Calculated properties

When orthorhombic Cs2P2SO5 [Imm2, no. 44] ((001) in-plane biaxial strain of +1%) is calculated with DFT-HSE06, the theoretical band gap E_g is 5.56 eV. We ran GW (G0W0@r²SCAN) on tetragonal ordered Ga0.2Al0.8N [I4/m, no. 87] (uniaxial strain ∥ [001]: +1.5%) and found that its theoretical band gap E_g is 5.02 eV.